First-principles data

Task: estimate the HSE06 hybrid DFT result for In3NbO7 [C2221] (remark: doubtful: it includes the strain energy of another functional's geometry).
Answer: formation energy -1.9 eV per atom

Task: estimate the DFT-LDA result for FePd2Au [P4/mmm] (spin spiral with a rotation angle of 120°).
Answer: computed Eg 0.0 eV

Task: estimate the r2SCAN meta-GGA result for SrBaSb [I4/mmm] (lattice fixed to that of SrCaSb).
Answer: average DOS within approximately ±0.2 eV of the Fermi level 0.382 states/eV per atom

Q: What does r2SCAN meta-GGA give for ferroelectric orthorhombic ZrO2 (+3% (010) biaxial strain, out-of-plane dimension fixed) (remark: doubtful)?
A: The average electron effective mass is 1.54 m_e.